RuAl(110) (clean surface), C atom (in C2H5Zn; bonded to 3 H and C) of reacted ZnEt2 (split into C2H5Zn (on Ru) and C2H5 (on Ru)), coverage 1.00 per nm² by r2SCAN+rVV10 (remark: other products may be lower) → shortest C–H bond length 1.09 angstrom, longest C-H bond distance 1.10 angstrom, carbon–carbon bond length 1.53 angstrom, height above the topmost non-hydrogen atom of the adsorbate-free surface 4.1 angstrom
gaseous CuCl(PMe3), name: chloro(trimethylphosphine)copper by B2GP-PLYP-D3(BJ)//ωB97X-D3(BJ) (remark: not checked against measurements; the ion is at best metastable; a dipole-bound anion wouldn't show in this basis) → EA_ad -0.68 eV